crystal  method  remark  energy of a surface-bond-breaking form relative to the ground-state intact form [eV]
Cu_n cluster (n = 4) on Si(100)-(2×1) precovered with one NH₂ + H pair per dimer, all NH₂ on a single side of the dimer row  r2SCAN+rVV10  this method missed its lab check; reactions weren't searched for, so a lower one may exist  -1.26
a 3-atom Ta cluster on monolayer MoSe2  r2SCAN+rVV10  this method missed its lab check; reactions weren't searched for, so a lower one may exist  -5.35